Computed values

| Crystal | Space group | System | Method | Remark | Result |
|---|---|---|---|---|---|
| NbO | #221 | point defect Ag_{Nb}, on 1 of 12 sublattice sites | hybrid DFT (HSE06) | - | DOS within ~0.4 eV of E_F 0.274 states/eV per atom |
| GdScGe | I4/mmm | - | HSE12s | - | calculated E_g 0.00 eV |
| AgLaCaSe3 | #11 | point defect Vac_{Se}⁰ (next to 1 Ag), periodic cell with 24 atoms | hybrid DFT (HSE06) | - | calculated width of the largest electronic gap close to E_F 1.208 eV; calculated energy gap between occupied and unoccupied states 1.208 eV |
| SnAlTi6 | #164 | - | PET-OMAD-S (machine-learned potential) | - | volume 16.7 Å³ per atom |
| ordered In0.75Al0.25As | #166 | point defect Vac_{As}⁰ (next to 3 Al and 3 In), supercell size: 32 atoms, reference: pure elements | DFT (r2SCAN) | - | formation energy E_f 0.42 eV |
| PtZnAg7 | Imm2 | - | DFT (LDA) | doubtful: it includes the strain energy of another functional's geometry | heat of formation -0.01 eV atom⁻¹ |
| Pd2GeO6 | #12 | nanosheet, 2-layer | HLE16 | - | CBM depth below vacuum 8.71 eV |
| CoLa3 (001) surface | #62 | slab thickness = 6.5 Å | DFT (r2SCAN) | - | DOS within ~0.2 eV of E_F 1.260 states/eV per atom |
| Sn4CoSc | #69 | - | DFT (r2SCAN) | doubtful: the k-mesh, or the interpolation on it, may be too coarse | a-axis lattice constant 9.010 Å; length of lattice vector b 9.060 Å |
| WPd9Zn2 | P4/mmm | In substituting for Pd (site 2 of 4), 1 in 36 | DFT (r2SCAN) | doubtful | substitution energy -1.40 eV |
| ReZnF6 | #148 | point defect O_{F}, 16.7% O-doped | PBE0 | - | calculated energy gap between occupied and unoccupied states 2.700 eV; net magnetic moment of the simulation cell (spin only) 2 μ_B; largest on-site spin moment 0.810 μ_B |
| Hf3S5Te | #157 | nanosheet, 4-layer | DFT (LDA) | doubtful | CBM depth below vacuum 5.29 eV |